K2HgSiTe4 (space group I-42m), -0.75% uniaxial strain along [001] | mBJ | hole effective mass (harmonic mean over directions) 0.917 mₑ
Al2Se3S2 (space group Cm), +2% uniaxial strain along [010], other dimensions held | DFT (PBEsol) | hole effective mass (harmonic mean over directions) 1.483 mₑ | energy difference ΔE with respect to the unstrained lattice 2.566 meV/atom | uniaxial stress (tension positive) 2.124 GPa
GeS2 (space group P21/c), on the lattice of SiS2 | DFT-LDA | hole effective mass (harmonic mean over directions) 1.245 mₑ
zinc-blende BeS (space group F-43m), (001) biaxial strain, ε = +2% | PBEsol+D3(BJ) | hole effective mass (harmonic mean over directions) 0.463 mₑ | energy difference ΔE with respect to the unstrained lattice 5.394 meV/atom | mean biaxial stress (tension positive) 3.251 GPa